First-principles data

At the rev-vdW-DF2 level, an ordered monolayer of the thiol C11H24S (R-SH → RS* + H*, R = undecyl, H* on a surface anion) on clean monoclinic ZrO2(-111) (2.25 molecules/nm², 1 per cell) shows a tail gauche bond count of 0 per cell, a mean number of adsorbate–substrate bonds of 2 per molecule and an average S(molecule)–Zr(surface) bond distance of 2.75 Å.